optB88-vdW gives Y2CoAg in P4/mmm a density of states N(E) averaged over approximately EF ± 0.2 eV of 0.809 states/eV per atom, an avg. Fermi velocity vF of 3.963 10⁵ m/s, a spin polarization near EF of -3.11 % and a maximum atom-resolved spin moment of 0.614 μB.
PBE gives PtCuGe2 in Pnnm a density of states N(E) averaged over approximately EF ± 0.2 eV of 0.331 states/eV per atom.
PW91 gives B2 CoFe in Pm-3m a density of states N(E) averaged over approximately EF ± 0.2 eV of 0.742 states/eV per atom, an avg. Fermi velocity vF of 3.422 10⁵ m/s, a spin polarization near EF of -63.87 % and a maximum atom-resolved spin moment of 2.723 μB. When it is measured, the ordered moment is 2.9 μB (for Fe, ordered alloy, neutron diffraction and magnetometer).
GFN1-xTB (tight binding) predicts that GeC in Imm2 has a density of states N(E) averaged over approximately EF ± 0.2 eV of 0.237 states/eV per atom.
vdW-DF-cx predicts that AuCu3-type YIn3 in Pm-3m has a density of states N(E) averaged over approximately EF ± 0.2 eV of 0.470 states/eV per atom.
WC predicts that Ti2WSi2Ge4 in C2 (+2.4% uniaxial strain along [010]) has a density of states N(E) averaged over approximately EF ± 0.2 eV of 0.314 states/eV per atom.
PBEsol gives Re2N3F3 in C2 (+1.5% uniaxial strain along [001], other dimensions held) (remark: doubtful) a density of states N(E) averaged over approximately EF ± 0.2 eV of 0.120 states/eV per atom.
PBEsol gives TaSiC2 in P3m1 a density of states N(E) averaged over approximately EF ± 0.2 eV of 0.487 states/eV per atom, an avg. Fermi velocity vF of 3.332 10⁵ m/s, a VRH shear modulus G of 100.2 GPa, an E_VRH of 258.9 GPa, a second-order elastic constant C11 of 377.5 GPa and a second-order elastic constant C12 of 125.4 GPa.
PBE predicts that MnP-type PtGe (-0.5% biaxial strain in the (001) plane) has a density of states N(E) averaged over approximately EF ± 0.2 eV of 0.275 states/eV per atom, an E(ε) − E(0) of 0.538 meV per atom and a mean biaxial stress (tension positive) of -1.073 GPa.
MS2 gives HfTaSnS6 in P3m1 (at 3 GPa) a density of states N(E) averaged over approximately EF ± 0.2 eV of 0.242 states/eV per atom.
LDA predicts that TaMoTe4 in P-6m2 (+2.4% biaxial strain in the (0001) plane) has a density of states N(E) averaged over approximately EF ± 0.2 eV of 0.502 states/eV per atom, an E(ε) − E(0) of 11.97 meV per atom and a mean biaxial stress (tension positive) of 3.517 GPa.
PBE predicts that delafossite PdCoO2 (remark: doubtful) has a density of states N(E) averaged over approximately EF ± 0.2 eV of 0.172 states/eV per atom.